Q: What does DFT-HSE06 give for a Si dangling bond (backed by two Si and one O) near the interface of SiO2 on Si(001) (model 3) (0.7 Å into the Si from interface 2, total charge -1, reaction: Si-H + H in a bond of the channel → bare Si + H2) (remark: one path at one site in one model; the bonds that change differ from those named; the products have a lower arrangement; this method missed its lab check)?
A: The energy of the final state relative to the neutral dangling bond alone, H2 in the gas and an electron at the conduction edge of Si is 0.86 eV.